Computed values

trigonal RbSc3Hf2N6 (#164), element: Rb / r²SCAN, harmonic / square root of the one-axis MSD of rubidium atoms at 298 K calculated with the r²SCAN functional: 0.09 Å